Formula  Space group  Case  Functional  Remark  Result  measured
gallium nitride  -  -  an independent-particle absorption spectrum (r²SCAN, shifted to HSE06's gap)  -  theoretical offset of the absorption edge above E_g 0.02 eV; optical birefringence at 589 nm 0.028; refractive index at a wavelength of 589 nm 2.29  refractive index 2.3 (wurtzite, at 1550 nm)
Ba3In2O6  I4/mmm  gap: HSE06, wavelength: 532, thickness: 500  an independent-particle absorption spectrum (r²SCAN, shifted to HSE06's gap)  -  theoretical offset of the absorption edge above E_g 0.75 eV; refractive index at a wavelength of 532 nm 2.10; optical birefringence at 532 nm 0.050  -
CuZn2AlS4  I-42m  -  an independent-particle absorption spectrum (r²SCAN+rVV10, shifted to HSE06's gap)  -  theoretical offset of the absorption edge above E_g 0.13 eV; optical birefringence at 589 nm 0.007; refractive index at a wavelength of 589 nm 2.42  -
Bi4Ti3O12  Aea2  -  an independent-particle absorption spectrum (r²SCAN, shifted to HSE06's gap)  -  theoretical offset of the absorption edge above E_g 0.26 eV; optical birefringence at 589 nm 0.074; refractive index at a wavelength of 589 nm 2.47  Bi4Ti3O12 (phase not stated): refractive index 2.59 (single crystal)
KYGe2O6  C2/c  -  an independent-particle absorption spectrum (r²SCAN, shifted to HSE06's gap)  -  theoretical offset of the absorption edge above E_g 0.32 eV; optical birefringence at 589 nm 0.037; refractive index at a wavelength of 589 nm 1.74  -
silicon monoselenide  Cmc2_1  -  an independent-particle absorption spectrum (r²SCAN, shifted to HSE06's gap)  -  theoretical offset of the absorption edge above E_g 0.14 eV; optical birefringence at 589 nm 0.635; refractive index at a wavelength of 589 nm 2.75  -
NdCu3Fe4O12  Im-3  gap: HSE06, wavelength: 589, thickness: 30  an independent-particle absorption spectrum (r²SCAN+U, shifted to HSE06's gap)  4f levels left out  theoretical offset of the absorption edge above E_g 0.01 eV; refractive index at a wavelength of 589 nm 4.15; optical birefringence at 589 nm 0.000  -
MgIn2N2  R-3m  gap: own, wavelength: 276, thickness: 500  r²SCAN+rVV10  -  theoretical offset of the absorption edge above E_g 0.16 eV; theoretical Kane energy at the minimum direct band gap 4.25 eV; refractive index at a wavelength of 276 nm 2.60; optical birefringence at 276 nm 0.044  -
Dy6NpO12  R-3  -  an independent-particle absorption spectrum (r²SCAN, shifted to HSE06's gap)  4f levels left out  theoretical offset of the absorption edge above E_g 0.45 eV  -
NaCa3RuO6  R-3c  gap: HSE06, wavelength: 193, thickness: 500  an independent-particle absorption spectrum (r²SCAN, shifted to HSE06's gap)  -  theoretical offset of the absorption edge above E_g 0.03 eV; refractive index at a wavelength of 193 nm 2.27; optical birefringence at 193 nm 0.173  -
SrCaYBiO6  P-1  gap: own, wavelength: 589, thickness: 500  r²SCAN  -  theoretical offset of the absorption edge above E_g 0.40 eV; theoretical Kane energy at the minimum direct band gap 0.07 eV; refractive index at a wavelength of 589 nm 2.17; optical birefringence at 589 nm 0.025  -
zavaritskite (bismuth oxyfluoride)  -  -  an independent-particle absorption spectrum (r²SCAN, shifted to HSE06's gap)  -  theoretical offset of the absorption edge above E_g 0.65 eV; optical birefringence at 589 nm 0.102; refractive index at a wavelength of 589 nm 2.18  refractive index 2.213 (zavaritskite, at 589 nm)
MgNi4O8  R-3m  gap: own, wavelength: 589, thickness: 500  r²SCAN+U  -  theoretical offset of the absorption edge above E_g 0.75 eV; theoretical Kane energy at the minimum direct band gap 0.00 eV; refractive index at a wavelength of 589 nm 3.66; optical birefringence at 589 nm 0.996  -
ScAl2CON  R-3m  -  an independent-particle absorption spectrum (r²SCAN, shifted to HSE06's gap)  -  theoretical offset of the absorption edge above E_g 1.65 eV; optical birefringence at 589 nm 0.038; refractive index at a wavelength of 589 nm 2.65  -
ScGaO3  P63cm  -  an independent-particle absorption spectrum (r²SCAN, shifted to HSE06's gap)  -  theoretical offset of the absorption edge above E_g 0.23 eV; optical birefringence at 589 nm 0.021; refractive index at a wavelength of 589 nm 2.00  -
Sb3AsTe6  P2_1/m  -  an independent-particle absorption spectrum (r²SCAN+D4, shifted to HSE06's gap)  -  theoretical offset of the absorption edge above E_g 0.22 eV; optical birefringence at 589 nm 0.724; refractive index at a wavelength of 589 nm 4.88  -